* α-cristobalite SiO2(101) surface with 4.9 single silanol groups/nm², reaction O-Ti(OtBu)3* + H2O → O-Ti(OH)(OtBu)2* + tBuOH (co-reactant's ligand exchange; following O-H* + Ti(OtBu)4 → O-Ti(OtBu)3* + tBuOH; the grafted Ti is bonded to one O of the surface), calculated in a cell of 1.63 square nanometers: HSE06-D3(BJ)//r2SCAN+rVV10 calculated gap of the thin slab with its surface states (before the step) 5.80 eV, highest occupied level of the slab (before the step, relative to vacuum) -7.38 eV, lowest unoccupied level of the slab (before the step, relative to vacuum) -1.58 eV, calculated gap of the thin slab with its surface states (at the transition state) 5.26 eV, calculated gap of the thin slab with its surface states (after the step, with any gaseous product gone) 5.85 eV, highest occupied level of the slab (after the step, with any gaseous product gone, relative to vacuum) -7.65 eV
* Br-Si(111) surface with each top Si atom singly terminated, etch step (*Si)3SiBr + HCl(g) → (*Si)2SiBrCl + *SiH (HCl breaking the Si-Si back bond), computational cell spanning 1.15 nm² in the surface plane: HSE06-D3(BJ)//r2SCAN+rVV10 (remark: its k-points omit Γ, so the gap may be too wide) calculated gap of the thin slab with its surface states (before the step) 1.71 eV, highest occupied level of the slab (before the step, relative to vacuum) -6.01 eV, lowest unoccupied level of the slab (before the step, relative to vacuum) -4.29 eV, calculated gap of the thin slab with its surface states (at the transition state) 1.64 eV, calculated gap of the thin slab with its surface states (with the products adsorbed) 1.77 eV
* β-Si3N4(0001) with 6.0 NH2 and 6.0 NH per nm², reaction N-SiBr3* + NH3 → N-SiBr2(NH2)* + HBr (co-reactant's ligand exchange; following N-H* + SiBr4 → N-SiBr3* + HBr; the grafted Si is bonded to one NH of the surface), 1.50 nm² cell: HSE06-D3(BJ)//r2SCAN+rVV10 calculated gap of the thin slab with its surface states (before the step) 4.00 eV, highest occupied level of the slab (before the step, relative to vacuum) -5.50 eV, lowest unoccupied level of the slab (before the step, relative to vacuum) -1.50 eV, calculated gap of the thin slab with its surface states (after the step, with any gaseous product gone) 4.40 eV, highest occupied level of the slab (after the step, with any gaseous product gone, relative to vacuum) -5.47 eV, lowest unoccupied level of the slab (after the step, with any gaseous product gone, relative to vacuum) -1.07 eV